Computed values

Task: estimate the PBE+D3(BJ) result for Ag2HgIn2S5 in P3m1 (remark: doubtful).
Answer: density of states within about 0.4 eV of the Fermi energy 0.343 states/eV per atom

Q: What does DFT-PBEsol give for TiTaC2 in P2/m?
A: The density of states within about 0.4 eV of the Fermi energy is 0.285 states/eV per atom.

Task: estimate the DFT (LDA) result for Ga3N2P in P3m1, no. 156.
Answer: density of states within about 0.4 eV of the Fermi energy 0.052 states/eV per atom

Task: estimate the DFT-r2SCAN result for La2NiIn5Ga5 in I-4m2, no. 119.
Answer: density of states within about 0.4 eV of the Fermi energy 0.328 states/eV per atom

Task: estimate the DFT-r2SCAN result for HfZr4NbN6 in Cm, no. 8 (+3% biaxial strain in the (001) plane).
Answer: density of states within about 0.4 eV of the Fermi energy 0.360 states/eV per atom, energy difference ΔE with respect to the unstrained lattice 33.73 meV per atom and mean in-plane normal stress in the tension-positive convention 14.86 GPa

Task: estimate the DFT-r2SCAN result for Sn2GePb5 in P3m1, no. 156 (-0.75% uniaxial strain along [0001]).
Answer: density of states within about 0.4 eV of the Fermi energy 0.236 states/eV per atom

Task: estimate the DFT-PBE result for CoZnO2 in P-4m2, no. 115 (remark: doubtful).
Answer: density of states within about 0.4 eV of the Fermi energy 0.126 states/eV per atom

Task: estimate the DFT-PBEsol result for GeSi2C2Sn in P3m1, no. 156 (+1.6% uniaxial strain along [11-20], other dimensions held).
Answer: density of states within about 0.4 eV of the Fermi energy 0.131 states/eV per atom, energy difference ΔE with respect to the unstrained lattice 2.240 meV per atom and axial stress under uniaxial loading (tensile positive) 2.991 GPa

Q: What does DFT-PBE give for Fe3Co5B4 in Amm2 (+3% uniaxial strain along [010])?
A: The density of states within about 0.4 eV of the Fermi energy is 0.886 states/eV per atom, the spin polarization near the Fermi level is -39.92 %, the largest local spin magnetic moment μ_spin is 2.135 μ_B, the energy difference ΔE with respect to the unstrained lattice is 5.015 meV per atom and the axial stress under uniaxial loading (tensile positive) is 6.709 GPa.

Task: estimate the r²SCAN+D3(BJ) result for TaNbW2Se8 in P-6m2, no. 187 (-0.5% uniaxial strain along [11-20]).
Answer: density of states within about 0.4 eV of the Fermi energy 0.353 states/eV per atom, energy difference ΔE with respect to the unstrained lattice 0.313 meV per atom and axial stress under uniaxial loading (tensile positive) -0.850 GPa

Task: estimate the DFT-PBEsol result for CrTi4NbN6 in P-3m1 (+1% uniaxial strain along [0001], other dimensions held).
Answer: density of states within about 0.4 eV of the Fermi energy 0.442 states/eV per atom, spin polarization near the Fermi level 4.30 %, largest local spin magnetic moment μ_spin 2.157 μ_B, energy difference ΔE with respect to the unstrained lattice 1.305 meV per atom and axial stress under uniaxial loading (tensile positive) 4.638 GPa

Q: What does WC give for Ba2Pd7Hg3O14 in C2/m, no. 12?
A: The density of states within about 0.4 eV of the Fermi energy is 0.187 states/eV per atom.